Calculated properties

1. Hf₄InGeN₂ (space group P-6m2): r2SCAN compression modulus 166 GPa
2. Ba2Sr5B4S13 (space group C2/c): r2SCAN compression modulus 38 GPa
3. BaCaMn2O5 (space group P4/mmm): r²SCAN+U compression modulus 138 GPa
4. NbSeI₃ (space group C2/c): r²SCAN+rVV10 compression modulus 18 GPa
5. MnPt9Ga2 (space group P4/mmm): r2SCAN compression modulus 234 GPa
6. SrMg2Cu2 (space group C2/m): r2SCAN compression modulus 40 GPa
7. TiTaGe (space group P-62m): r2SCAN compression modulus 180 GPa
8. HfCoNiZn (space group F-43m): r2SCAN compression modulus 161 GPa
9. CaAu₄Zn₂Ga (space group R-3m): r2SCAN compression modulus 80 GPa
10. KNaTe (space group Pnma): r²SCAN+rVV10 compression modulus 20 GPa
11. Eu₆TeO₁₂ (space group R-3): r2SCAN compression modulus 139 GPa
12. Y₆ZnIn₂ (space group P-62m): r2SCAN compression modulus 56 GPa
13. TlSe-type InGaTe₂: r²SCAN+rVV10 compression modulus 25 GPa
14. BaSb (space group P-62m): r²SCAN+rVV10 compression modulus 31 GPa
15. Y₅PtAg₄ (space group P4/mmm): r2SCAN compression modulus 79 GPa
16. Cu₂NiAl (space group P4/mmm): r2SCAN compression modulus 169 GPa